Crystal  Space group  System  Method  Result
As₃GaIn₂  Cmcm  under an applied pressure of 2 GPa  DFT-PBEsol  distance from indium to the furthest atom in its first coordination sphere 2.811 angstrom; (V − V0)/V0 -3.451 %
AsGaInN  Pm  +0.5% (001) biaxial strain  DFT-PBE  distance from indium to the furthest atom in its first coordination sphere 2.501 angstrom; out-of-plane strain ε⊥ for the (001) orientation -0.284 %
GaIn₅Sb₆  Pm  uniaxial strain ε = +2.4% along [010]  DFT-PBEsol  distance from indium to the furthest atom in its first coordination sphere 2.852 angstrom; average transverse strain -0.697 %
As₂In₄PSb  Pm  uniaxial strain ε = -3% along [010]  DFT (LDA)  distance from indium to the furthest atom in its first coordination sphere 2.763 angstrom; average transverse strain 0.837 %
AlInN₂  Pmn2₁  -  DFT-PBE  distance from indium to the furthest atom in its first coordination sphere 2.196 angstrom
HgIn₂Mg₂Pb  Pm  -1% (010) biaxial strain  DFT-PBEsol  distance from indium to the furthest atom in its first coordination sphere 3.705 angstrom; out-of-plane strain ε⊥ for the (010) orientation 0.906 %
indium phosphate (InPO₄)  Pnma  uniaxial strain ε = +1.2% along [010]  DFT-r2SCAN  distance from indium to the furthest atom in its first coordination sphere 2.300 angstrom; average transverse strain -0.301 %
InAg7O4  C2/m  at 10 GPa  DFT-PBE  distance from indium to the furthest atom in its first coordination sphere 2.239 angstrom; (V − V0)/V0 -16.09 %